First-principles data

rock-salt calcium monoselenide (-1.2% biaxial strain in the (001) plane) was studied in PBEsol, where its volume equals 24.7 Å^3/atom.

Within r2SCAN, palladium is found to have an electron-phonon coupling parameter of 0.391 and an electron mean free path at 300 K of 7.831 nm.

Within PBEsol, cadmium(II) telluride (+1.5% biaxial strain in the (001) plane) is found to have a strain energy per atom of 1.773 meV/atom and a mean in-plane stress (negative in compression) of 0.595 GPa.

Within PBEsol, zinc-blende aluminum monophosphide (+2% biaxial strain in the (001) plane, other dimensions held) is found to have a mean NN distance of 2.399 angstrom, a shortest Al–X distance (X in the first shell) of 2.399 angstrom and a maximum first-shell bond length around aluminum of 2.399 angstrom.